DFT results

reaction Mo(N(CH3)2)4(g) + 8 HCOOH(g) → Mo(s) + 16 CO(g) + 20 H2(g) + 2 N2(g) | r2SCAN+rVV10//rev-vdW-DF2 (remark: this method missed its lab check, putting depositions too far uphill) | electronic contribution to the reaction energy 24.84 eV | free energy change of the reaction at 200 °C, 1 bar of each gas 1.26 eV | free energy change of the reaction at 300 °C, 1 bar of each gas -2.63 eV | free energy change of the reaction at 400 °C, 1 bar of each gas -6.56 eV
HfZrO₄ (space group Pc, no. 7), F substituting for O neighboring the H interstitial (F(O)–Hᵢ), polar orthorhombic phase, Hf and Zr in alternate (001) planes, charge +1, spin 1/2, on the O site with 1 Hf and 2 Zr at a mean 2.11 Å, about C1 symmetry, nucleus: O with 2 Zr at 2.02 to 2.22 Å and 1 Hf at 2.08 Å, 2.22 Å from the atom with the most spin | hybrid DFT (HSE06) (remark: this charge is never the stable one) | isotropic ¹⁷O hyperfine constant A_iso -5.31 MHz | b(¹⁷O) in A∥ = a + 2b -3.86 MHz | oxygen-17 quadrupole coupling constant (QCC) 1.58 MHz | η 0.52 | Voronoi spin population of the atom 0.057 electrons | PAW-sphere s spin population of the atom 0.001 electrons
Sc-substituted polar orthorhombic Hf₀.₅Zr₀.₅O₂ with Sc on 6.25% of cation sites and 1.56% of the O sites vacant to compensate it, (001) film, +3% biaxial strain, Hf₁₅Zr₁₅Sc₂O₆₃ SQS cell, homogeneous polarization switching with polar and spacer layers interchanged | r2SCAN+rVV10 (remark: not checked against measurements; the path passes a structure below both polar states; probably an upper bound) | barrier height for polarization switching 7.4 meV per formula unit
W (space group Im3̄m, no. 229), unsupported 0.67-nm-thick nanosheet with (110) faces, made, 3 layers of atoms, upper face decorated with ordered nitrogen adatoms at an areal density of 7 nm⁻² | PBEsol on rescaled r2SCAN geometries (remark: this method missed its lab check on elements' work functions) | (Φ_top + Φ_bottom)/2 5.31 eV
Cl⁻ formation from gas-phase ReCl by electron attachment with loss of atomic Re | ωB97M-V//ωB97X-D3(BJ) (remark: not checked against measurements; includes a large, rough spin-orbit shift; a ground state's spin is unsure) | 0 K thermochemical limit for the reaction -0.21 eV
gaseous Si(NMe2)(OMe), name: (dimethylamido)(methoxo)silicon | ωB97M-V//ωB97X-D3(BJ) | Si 3s contribution to the hole orbital after ionisation without geometry relaxation 37 % | Si 3p contribution to the hole orbital after ionisation without geometry relaxation 33 % | O 2p contribution to the hole orbital after ionisation without geometry relaxation 15 % | N 2p contribution to the hole orbital after ionisation without geometry relaxation 5 % | C 2p contribution to the hole orbital after ionisation without geometry relaxation 4 % | root-mean-square radius of the orbital emptied on vertical ionisation 1.6 Å
gas-phase reaction BiMe2(SiMe3) → BiMe2 + SiMe3 | a collision-limit estimate on PBE0-D3(BJ) (remark: not checked against measurements) | log₁₀ of the upper-bound high-pressure-limit rate coefficient in s⁻¹ at 200 °C -5.9 | log₁₀ of the upper-bound high-pressure-limit rate coefficient in s⁻¹ at 300 °C -1.6 | log₁₀ of the upper-bound high-pressure-limit rate coefficient in s⁻¹ at 400 °C 1.4
amorphous InGaZnO_x (In/Ga/Zn molar ratio 3/1/2), O atom (neighbours Zn at 1.84 Å (which has 4 O), In at 2.10 Å (5 O), In at 2.13 Å (5 O); 3.04 Å from the defect) at an O vacancy holding one H (charge +1; as H on metal; the missing O was bonded to 2 In and 2 Zn; nearest metals Zn at 1.9 Å, In at 2.1 Å, In at 2.9 Å, Zn at 3.1 Å and Ga at 3.1 Å) | HSE06 on r2SCAN geometries (remark: such values missed their lab check; a learned potential made the glass) | ¹⁷O NMR quadrupolar coupling parameter C_Q 5.04 MHz | quadrupole asymmetry parameter η 0.36